Compound, Symmetry, System, Theory, Remark, Result
ordered In0.5Ga0.5S, "R3m, No. 160", "2D sheet, 4L", HSE06@PBE, doubtful, ionization potential (IP) 5.7 eV
Mo1 P4, "C2/c, No. 15", -, GGA-PBE, -, density of states within about 0.2 eV of the Fermi energy 0.083 states/eV per atom
Al3 Ga2 P4 Sb1, "Cm, No. 8", -, GGA-PBE, doubtful, average electron effective mass 0.40 m₀
N3 Ti2 Zr1, "Immm, No. 71", -, GGA-PBE, -, cell volume per atom 11 Å³/atom
Al3 As2 Ga2 P3, "Cm, No. 8", -, GGA-PBE, -, lattice parameter a 13.12 Å; b 3.960 Å; lattice parameter c 9.697 Å
C1 S1 Ti1 Zr1, "R3m, No. 160", "(11-20) surface, 5.0 Å thick film", GGA-PBE, -, surface energy γ 1.9 J/m^2
ordered Cd0.75Zn0.25S, "P1, No. 1", -, HSE06@PBE, -, calculated width of the largest electronic gap close to E_F 2.322 eV; calculated highest occupied to lowest unoccupied eigenvalue gap 2.322 eV
Hf5 Si3, "P6_3/mcm, No. 193", "Nb_Hf (15-fold site), 10% Nb-doped", LDA (VWN), -, density of states within about 0.4 eV of the Fermi energy 0.573 states/eV per atom
Mo6IrPt, Pm-3, "neutral Mo vacancy, 32-atom cell", GGA-PBEsol, -, density of states within about 0.4 eV of the Fermi energy 1.032 states/eV per atom
ordered Ta0.5Nb0.5C, "C2/m, No. 12", "(100) surface, 15.7 Å thick film", GGA-PBE, -, density of states within about 0.2 eV of the Fermi energy 0.381 states/eV per atom
NaAgO, F-43m, "(110) surface, 3.9 Å film", GGA-PBEsol, -, electron affinity χ 4.0 eV
Hf1 N8 Si3 Zr2, "Pm, No. 6", -, GGA-PBEsol, -, average nearest-neighbor distance around Zr (CN = 4) 2.006 Å